DFT results

chalcopyrite CuGaTe2 by QSGW with the vertex => band gap by QSGW with the vertex 1.68 eV, least direct gap by QSGW with the vertex 1.68 eV; vs expt.: band gap = 1.23 eV (chalcopyrite), band gap = 1.24 eV (chalcopyrite)